Calculated properties

An O atom (neighbours Zn at 1.97 Å (which has 4 O), Zn at 2.05 Å (4 O), In at 2.09 Å (5 O), Zn at 2.13 Å (4 O); 3.0 Å from the defect) at an O vacancy holding two H (charge 0; as two H on metals; the missing O was bonded to 1 In, 1 Ga and 1 Zn; nearest metals Ga at 1.7 Å, Zn at 1.8 Å, In at 2.7 Å, Zn at 2.8 Å and In at 3.5 Å) in reduced-density amorphous InGaZnO4 (ρ = 5.24 g cm⁻³) was studied in r²SCAN (remark: not checked against measurements; a learned potential made the glass; with the core hole its sign may differ), where its initial-state O 1s binding energy relative to the average for oxygen in the defect-free film equals -0.01 eV and its initial-state O 1s core-level binding energy shift relative to the same atom in the defect-free structure equals -0.27 eV.